Calculated properties

## amorphous SiO2 with a surface Si-CH3 density of 4.1 nm⁻², P atom (in a molecule with no bond to the surface; bonded to 3 O and C) of intact adsorbed BuPO3H2, adsorbate coverage of 0.69 per nm²
HSE06 ΔSCF on r2SCAN+rVV10 geometries results
remark: not checked against measurements; one small patch, and a learned potential made the glass
core-level P 2p3/2 binding-energy shift (relative to P bonded to 3 O and C in gaseous BuPO3H2): -1.30 eV

## reduced-density amorphous InGaZnO4 (ρ = 5.53 g cm⁻³), O atom (neighbours Zn at 1.98 Å (which has 4 O), In at 2.06 Å (5 O), In at 2.07 Å (5 O), In at 2.48 Å (6 O); 2.63 Å from the defect) at an O vacancy holding one H (charge +1; as H on metal; the missing O was bonded to 3 In and 1 Ga; nearest metals Ga at 1.9 Å, In at 2.2 Å, In at 2.4 Å, In at 2.6 Å and Zn at 3.3 Å)
r2SCAN results
remark: not checked against measurements; a learned potential made the glass; includes a lasting rearrangement of the glass; without the cell's charged background, about 0.2 eV higher per unit of positive charge; with the core hole its sign may differ
initial-state O 1s binding-energy shift (relative to its element's mean in the defect-free film): 0.15 eV
initial-state O 1s binding-energy shift (relative to the same atom without the defect): 0.18 eV